Calculated properties

monoclinic AsCaGe2P (P2/m); LDA; highest zone-centre vibration of the computed cell: 288.6 cm⁻¹; energy of mixing from CaGe2P2 and CaGe2As2 in the R-3m structure: 3.835 meV/atom